HgZn2SSe2 in Cm
functional: r2SCAN
direction-averaged hole mass m_h (harmonic mean): 0.247 m_e

Al1 Ga2 In2 N7 Sc2 in Cm
functional: r2SCAN
remark: doubtful
direction-averaged hole mass m_h (harmonic mean): 0.930 m_e

ScSbSe2S in Pm
functional: LDA
direction-averaged hole mass m_h (harmonic mean): 0.419 m_e

CaInO2Cl in C2/m
functional: r2SCAN
remark: doubtful
direction-averaged hole mass m_h (harmonic mean): 3.692 m_e

ordered Zn0.75Cd0.25S0.25Se0.5Te0.25 in Pm
functional: PBEsol+D3(BJ)
direction-averaged hole mass m_h (harmonic mean): 0.183 m_e

LiCuGa2Se4 in I-42m
functional: r2SCAN
direction-averaged hole mass m_h (harmonic mean): 0.466 m_e
Hill shear modulus: 25.63 GPa
isotropic Young's modulus in the Voigt–Reuss–Hill (VRH) scheme: 66.59 GPa
c11: 77.18 GPa
c12: 48.10 GPa
c13: 42.37 GPa

thallium copper zirconium sulfide Tl2Cu2ZrS4 in C2/m
functional: LDA
remark: doubtful: the gap is so narrow that the bands may be inverted
direction-averaged hole mass m_h (harmonic mean): 0.679 m_e

O1 S1 Se6 Si4 in Cm
functional: HSE06+D3
direction-averaged hole mass m_h (harmonic mean): 1.919 m_e